DFT results

tetragonal ScGeTe(100) (P4/nmm, tetragonal), 9.6 Å thick film | PBEsol | surface energy 1.09 J m⁻²
rhombohedral Ca₄In₃(101̄0) (R3̄, rhombohedral), 8.3 Å thick film | PBEsol | surface energy 0.72 J m⁻²
tetragonal PuOs₂Si₂(100) (I4/mmm, tetragonal), 4.1 Å thick film | PBEsol+SOC | surface energy 2.43 J m⁻²
monoclinic TiSnS₄(010) (P2₁/c, monoclinic), 9.2 Å thick film | PET-MAD-S 1.6 (machine-learned potential) | surface energy -0.18 J m⁻²
hexagonal SrCuBi(112̄0) (P6₃/mmc, hexagonal), 6.9 Å thick film | MACE-MPA-0 (machine-learned potential) | surface energy 0.67 J m⁻²
tetragonal YFe₄Si₂(100) (P4₂/mnm, tetragonal), 10.5 Å thick film | PET-OMat-S (machine-learned potential) | surface energy 2.01 J m⁻²
tetragonal TiTaMo₂(110) (P4mm, tetragonal), 11.1 Å thick film | LDA (remark: doubtful: it includes the strain energy of another functional's geometry) | surface energy 2.72 J m⁻²
trigonal SrTa₂O₆(112̄0) (P3̄1m, trigonal), 10.6 Å thick film | HSEsol+SOC (remark: doubtful: it includes the strain energy of another functional's geometry) | surface energy 0.98 J m⁻²
tetragonal Mg₃Au₂In(101) (P4/mmm, tetragonal), 6.3 Å thick film | PET-MAD-S 1.6 (machine-learned potential) | surface energy 0.94 J m⁻²
rhombohedral V₄W(112̄0) (R3̄m, rhombohedral), 8.5 Å thick film | PBEsol | surface energy 2.85 J m⁻²
VOF (P41212), (001) surface, 12.1 Å film | PBEsol | surface energy 1.29 J m⁻²
trigonal Ga₃N₂P(112̄0) (P3m1, trigonal), 5.1 Å thick film | SevenNet-0 (machine-learned potential) | surface energy 0.53 J m⁻²
rhombohedral Ti₆GaC(112̄0) (R3̄, rhombohedral), 3.9 Å thick film | PBEsol | surface energy 2.13 J m⁻²
tetragonal LaVO₄(001) (I4₁/a, tetragonal), 14.8 Å thick film | r2SCAN+SOC (remark: doubtful: it includes the strain energy of another functional's geometry) | surface energy 0.73 J m⁻²
Y2PtSi (Amm2), (010) surface, 7.9 Å film | r2SCAN+SOC | surface energy 1.42 J m⁻²
monoclinic IrGeSe(001) (P2₁, monoclinic), 14.2 Å thick film | PBEsol | surface energy 1.10 J m⁻²